CuFeO3 [R-3], temperature: 300 / Boltzmann equation in the hybrid HSE06 / mean ratio of phonon linewidth to phonon frequency at 300 K from the Boltzmann equation with HSE06 force constants 1.42 % / ratio of coherences' conductivity κC to total lattice thermal conductivity at 300 K (Boltzmann equation, HSE06) 2.43 %